Calculated properties

DFT-r2SCAN predicts that Cu3Ni [P6_3/mmc] (remark: metallic, and in good metals electrons carry most of the heat) has an electronic part of the thermal conductivity at 300 K derived from the electrical resistivity via the W–F law of 210 W/(m·K), a Pugh ratio (K/G) of 3.17, a P-wave velocity VP of 5.23 km s⁻¹, a transverse acoustic velocity of 2.47 km s⁻¹, a mean acoustic wave velocity of 2.77 km s⁻¹, a characteristic Debye temperature Θ of 370 K and a minimal lattice thermal conductivity (k_min) of 1.1 W/(m·K).
DFT-r2SCAN gives Mg2Pd [Fd-3m] (remark: metallic, and in good metals electrons carry most of the heat) an electronic part of the thermal conductivity at 300 K derived from the electrical resistivity via the W–F law of 44 W/(m·K), a Pugh ratio (K/G) of 2.36, a P-wave velocity VP of 4.97 km s⁻¹, a transverse acoustic velocity of 2.59 km s⁻¹, a mean acoustic wave velocity of 2.89 km s⁻¹, a characteristic Debye temperature Θ of 328 K and a minimal lattice thermal conductivity (k_min) of 0.82 W/(m·K).
DFT-r2SCAN predicts that WV4Ta [F-43m] (remark: metallic, and in good metals electrons carry most of the heat) has an electronic part of the thermal conductivity at 300 K derived from the electrical resistivity via the W–F law of 62 W/(m·K), a Pugh ratio (K/G) of 2.46, a P-wave velocity VP of 5.75 km s⁻¹, a transverse acoustic velocity of 2.95 km s⁻¹, a mean acoustic wave velocity of 3.31 km s⁻¹, a characteristic Debye temperature Θ of 404 K and a minimal lattice thermal conductivity (k_min) of 1.1 W/(m·K).
DFT-r2SCAN gives Nb3N2 [R-3c] (remark: metallic, and in good metals electrons carry most of the heat) an electronic part of the thermal conductivity at 300 K derived from the electrical resistivity via the W–F law of 16 W/(m·K), a Pugh ratio (K/G) of 2.22, a P-wave velocity VP of 7.49 km s⁻¹, a transverse acoustic velocity of 3.98 km s⁻¹, a mean acoustic wave velocity of 4.44 km s⁻¹, a characteristic Debye temperature Θ of 571 K and a minimal lattice thermal conductivity (k_min) of 1.6 W/(m·K).